Simulation summary

Q: What does DFT-r2SCAN give for a neutral Ge vacancy (next to 2 S and 3 Se) in a sheet of Ge4SSe3 (32-atom cell, from the pure elements) (remark: doubtful: it includes the strain energy of another functional's geometry)?
A: The defect formation energy is 0.65 eV.

Q: What does DFT-PBE give for a neutral zirconium interstitial (Zr_{i}) in rhombohedral Zr3CN (R32) (30-atom cell, from the pure elements) (remark: doubtful: it includes the strain energy of another functional's geometry)?
A: The defect formation energy is 6.58 eV.

Task: estimate the DFT-PBEsol result for a neutral boron vacancy defect (Vac_{B}) (next to 6 B) in rhombohedral B4C (R-3m) (60-atom cell, C-rich).
Answer: defect formation energy 5.30 eV

Q: What does DFT-PBE give for neutral hydrogen in an interstitial position (H_{i}) in tetragonal Cu2LaGe2 (I4/mmm) (25-atom cell, from the pure elements)?
A: The defect formation energy is 0.50 eV.

Task: estimate the vdW-DF2 result for a neutral tantalum-on-tin antisite (Ta_{Sn}) (site 1 of 2) in monoclinic Sn3TaSe8 (P2/m) (24-atom cell, from the pure elements) (remark: doubtful: it includes the strain energy of another functional's geometry).
Answer: defect formation energy -1.87 eV

Q: What does DFT-r2SCAN give for neutral copper in an interstitial position (Cu_{i}) in triclinic ZnCdTe2 (P1) (32-atom cell, from the pure elements) (remark: doubtful)?
A: The defect formation energy is 2.29 eV.

Task: estimate the PBEsol+D3(BJ) result for a neutral Si vacancy in jadeite (NaAlSi2O6) (C2/c) (40-atom cell, from the pure elements) (remark: doubtful: it includes the strain energy of another functional's geometry).
Answer: defect formation energy 15.19 eV

Q: What does DFT (LDA) give for a neutral aluminum vacancy defect (Vac_{Al}) in rhombohedral AlInB2P4 (R3m) (32-atom cell, from the pure elements) (remark: doubtful: it includes the strain energy of another functional's geometry)?
A: The defect formation energy is 2.76 eV.

Q: What does PET-OMat-S (machine-learned potential) give for a neutral sulfur interstitial (S_{i}) in rhombohedral YNaS2 (R-3m) (28-atom cell, from the pure elements)?
A: The defect formation energy is 1.54 eV.

Task: estimate the rev-vdW-DF2 result for a neutral Se vacancy (site 2 of 3) in NbMoSe3Te (P3m1) (under +0.8% of biaxial strain in the (0001) plane (on the ordered crystal's own axes), 24-atom cell, from the pure elements).
Answer: defect formation energy 2.55 eV

Task: estimate the MACE-MPA-0 (machine-learned potential) result for a neutral tantalum vacancy defect (Vac_{Ta}) in tetragonal Ru2TaTi (P4/mmm) (32-atom cell, from the pure elements).
Answer: defect formation energy 1.72 eV

Task: estimate the DFT-PBEsol result for a neutral Au vacancy (3-fold site) in Au2PbP2 (Cmcm) (30-atom cell, from the pure elements).
Answer: defect formation energy 0.77 eV